Calculated properties

When In2SbTe5 (I4/mmm, tetragonal) is calculated with r²SCAN+rVV10, the computed band gap is 0.00 eV. When Tc5RuSb (P21/m, monoclinic) is calculated with r2SCAN, the ρ is 10.57 g cm⁻³, the E_compound − E_competing phases is 86 meV per atom, the cohesive energy per atom is 5.72 eV/atom and the electronic density of states at the Fermi level N(EF) is 0.81 per eV per atom. We ran r2SCAN on LiCo2Ga (I4/mmm, tetragonal) (remark: the magnetic order is undecided) and found that its magnetic moment is 0.66 μB/atom. We ran r²SCAN+rVV10 on Ru2WO7 (P21, monoclinic) and found that its largest site-resolved magnetic moment is 0.91 Bohr magnetons and its saturation magnetic polarisation Js is 0.00 T. We ran diffusion Monte Carlo on cohesion (with LDA's fixed nodes, against r²SCAN) on Ca10Al6Si13N30 (P1, triclinic) and found that its ΔE_coh (DMC − DFT) is -0.02 eV/atom. When a (010)-oriented surface of Mn3CoNi2 (C2/m, monoclinic) is calculated with r2SCAN, the surface energy γ is 2.05 J/m^2. When NbFe2Rh3 (P4/mmm, tetragonal) is calculated with r2SCAN, the volume per atom is 13.8 Å³ per atom. We ran r2SCAN on TiRuO4 (P4/mmm, tetragonal) and found that its volume per atom is 9.2 Å³ per atom.